Al2 Cl8 Sr1 (P2/c, no. 13) | r2SCAN+rVV10 | mean Bader basin volume (Sr) 18.6 Å³ | mean Bader basin volume (Al) 4.5 Å³ | mean Bader basin volume (Cl) 33.3 Å³
Pt3 Rh1 W1 (C2/c, no. 15) | r²SCAN | formation energy -0.24 eV/atom
Y3CuIn5 (P-62m) | r²SCAN | electrons per atom (filled shells, In 5p) 2.3 | band centre from the Fermi level (filled shells, In 5p) -2.79 eV
Ga3 Pt12 Sb1 (P4/mmm, no. 123) | r²SCAN | interband ε2 (0.5 eV) 24 | interband ε2 (0.75 eV) 17 | interband ε2 (1 eV) 21 | interband ε2 (1.25 eV) 29 | interband ε2 (1.5 eV) 35 | interband ε2 (2 eV) 40
Y3P2Se (I4/mmm) | r²SCAN | resistivity times mean free path along worst axis 25.0 ×10⁻¹⁶ Ω m²
Ga1 Lu3 Se2 (Immm, no. 71) | r²SCAN | absorption of a small sphere in water (400 to 700 nm) 18 μm²/μm³ | absorption of a small sphere in water (700 to 1350 nm) 8.0 μm²/μm³
Cl2 Fr1 K1 O8 (R-3m, no. 166) | r²SCAN | volume 17.7 Å³/atom
Mn3CrO8 (P63mc) | r2SCAN+U | magnetisation 1.05 T